Simulation summary

According to r2SCAN, La3Pd2Ge7 (lanthanum palladium germanide) (space group No. 10) has an interband ε2 (3 eV) of 15 and an interband ε2 (5 eV) of 7.8.

According to r2SCAN, intermetallic Y6Pd5Cu (space group No. 65) has an interband ε2 (0.5 eV) of 28, an interband ε2 (0.75 eV) of 9.6, an interband ε2 (1 eV) of 6.5, an interband ε2 (1.25 eV) of 8.2, an interband ε2 (1.5 eV) of 10 and an interband ε2 (2 eV) of 8.4.

At the r2SCAN level, Y3PdAl3Si2 (space group P-62m) shows an interband ε2 (3 eV) of 19 and an interband ε2 (5 eV) of 8.5.

At the r2SCAN level, ZnInP (zinc indium phosphide) (space group No. 166) shows an interband ε2 (3 eV) of 17 and an interband ε2 (5 eV) of 8.1.

According to r2SCAN, intermetallic Zr3Ru2IrGa3 (space group No. 189) has an interband ε2 (3 eV) of 19 and an interband ε2 (5 eV) of 14.

At the r2SCAN level, intermetallic ZnGa3 (space group No. 123) shows an interband ε2 (3 eV) of 5.7 and an interband ε2 (5 eV) of 1.1.

According to r2SCAN, Rh3As2 (rhodium arsenide) (space group No. 11) has an interband ε2 (3 eV) of 15 and an interband ε2 (5 eV) of 6.6.

At the r2SCAN level, LaCuSn2 (space group Cmcm) shows an interband ε2 (0.5 eV) of 74, an interband ε2 (0.75 eV) of 46, an interband ε2 (1 eV) of 33, an interband ε2 (1.25 eV) of 29, an interband ε2 (1.5 eV) of 27 and an interband ε2 (2 eV) of 20.

According to r2SCAN, Ca2Au2Sn (space group P4/mbm) has an interband ε2 (3 eV) of 6.5 and an interband ε2 (5 eV) of 4.6.

According to r2SCAN, intermetallic LaSc4Cu5 (space group No. 123) has an interband ε2 (3 eV) of 9.2 and an interband ε2 (5 eV) of 7.5.

According to r2SCAN, intermetallic ScZr2Co2 (space group No. 127) has an interband ε2 (3 eV) of 15 and an interband ε2 (5 eV) of 8.9.

At the r2SCAN+rVV10 level, AuMo6Se6 (space group C2/m) shows an interband ε2 (3 eV) of 16 and an interband ε2 (5 eV) of 12.

According to r2SCAN, Ba2Ag6InAl (space group C2/m) has an interband ε2 (3 eV) of 5.3 and an interband ε2 (5 eV) of 4.1.

At the r2SCAN level, CuAuF4 (copper gold fluoride) (space group No. 140) shows an interband ε2 (0.5 eV) of 27, an interband ε2 (0.75 eV) of 6.3, an interband ε2 (1 eV) of 3.2, an interband ε2 (1.25 eV) of 3.0, an interband ε2 (1.5 eV) of 2.3 and an interband ε2 (2 eV) of 2.4.

At the r2SCAN level, intermetallic Nb2CrMn (space group No. 123) shows an interband ε2 (3 eV) of 27 and an interband ε2 (5 eV) of 18.

According to r2SCAN, intermetallic ScWMo2 (space group No. 44) has an interband ε2 (0.5 eV) of 74, an interband ε2 (0.75 eV) of 50, an interband ε2 (1 eV) of 45, an interband ε2 (1.25 eV) of 38, an interband ε2 (1.5 eV) of 37 and an interband ε2 (2 eV) of 30.

According to r2SCAN, TiPdPtIn (space group F-43m) has an interband ε2 (3 eV) of 12 and an interband ε2 (5 eV) of 8.1.

According to r2SCAN, intermetallic Sc2PtAl8 (space group No. 123) has an interband ε2 (0.5 eV) of 26, an interband ε2 (0.75 eV) of 19, an interband ε2 (1 eV) of 23, an interband ε2 (1.25 eV) of 27, an interband ε2 (1.5 eV) of 29 and an interband ε2 (2 eV) of 26.

At the r2SCAN level, intermetallic La3Ag9Zn2 (space group No. 71) shows an interband ε2 (0.5 eV) of 112, an interband ε2 (0.75 eV) of 58, an interband ε2 (1 eV) of 38, an interband ε2 (1.25 eV) of 30, an interband ε2 (1.5 eV) of 21 and an interband ε2 (2 eV) of 14.

According to r2SCAN, rutile palladium dioxide has an interband ε2 (3 eV) of 9.9 and an interband ε2 (5 eV) of 10.

At the r2SCAN level, L10 AuCu (space group No. 123) shows an interband ε2 (3 eV) of 7.1 and an interband ε2 (5 eV) of 4.7.

At the r2SCAN level, CuZn7 (space group Fm-3m) shows an interband ε2 (3 eV) of 5.0 and an interband ε2 (5 eV) of 3.3.

According to r2SCAN+rVV10, La3SiSb (space group No. 65) has an interband ε2 (0.5 eV) of 43, an interband ε2 (0.75 eV) of 24, an interband ε2 (1 eV) of 20, an interband ε2 (1.25 eV) of 17, an interband ε2 (1.5 eV) of 16 and an interband ε2 (2 eV) of 18.

At the r2SCAN+rVV10 level, Ta2CSe2 (space group R-3m) shows an interband ε2 (0.5 eV) of 43, an interband ε2 (0.75 eV) of 41, an interband ε2 (1 eV) of 27, an interband ε2 (1.25 eV) of 12, an interband ε2 (1.5 eV) of 7.3 and an interband ε2 (2 eV) of 7.6.

At the r2SCAN+rVV10 level, intermetallic LaMgBi2 (space group No. 123) shows an interband ε2 (3 eV) of 13 and an interband ε2 (5 eV) of 7.8.

According to r2SCAN+rVV10, ZrSiTe (space group P4/nmm) has an interband ε2 (0.5 eV) of 45, an interband ε2 (0.75 eV) of 15, an interband ε2 (1 eV) of 8.1, an interband ε2 (1.25 eV) of 9.1, an interband ε2 (1.5 eV) of 9.1 and an interband ε2 (2 eV) of 10.

According to r2SCAN+rVV10, PuSb (space group P4/mmm) has an interband ε2 (0.5 eV) of 33, an interband ε2 (0.75 eV) of 26, an interband ε2 (1 eV) of 24, an interband ε2 (1.25 eV) of 23, an interband ε2 (1.5 eV) of 25 and an interband ε2 (2 eV) of 18.

According to r2SCAN, MgAlSi (space group P4/nmm) has an interband ε2 (3 eV) of 41 and an interband ε2 (5 eV) of 4.9.

At the r2SCAN level, intermetallic YZr2Zn3 (space group No. 123) shows an interband ε2 (0.5 eV) of 41, an interband ε2 (0.75 eV) of 28, an interband ε2 (1 eV) of 23, an interband ε2 (1.25 eV) of 23, an interband ε2 (1.5 eV) of 26 and an interband ε2 (2 eV) of 24.

According to r2SCAN, NbFeGe (niobium iron germanide) (space group No. 129) has an interband ε2 (0.5 eV) of 61, an interband ε2 (0.75 eV) of 46, an interband ε2 (1 eV) of 42, an interband ε2 (1.25 eV) of 40, an interband ε2 (1.5 eV) of 31 and an interband ε2 (2 eV) of 23.

At the r2SCAN level, intermetallic FeRhIr (space group No. 107) shows an interband ε2 (0.5 eV) of 175, an interband ε2 (0.75 eV) of 108, an interband ε2 (1 eV) of 88, an interband ε2 (1.25 eV) of 70, an interband ε2 (1.5 eV) of 58 and an interband ε2 (2 eV) of 37.

At the r2SCAN level, dicalcium silicide (space group No. 194) shows an interband ε2 (3 eV) of 11 and an interband ε2 (5 eV) of 8.1.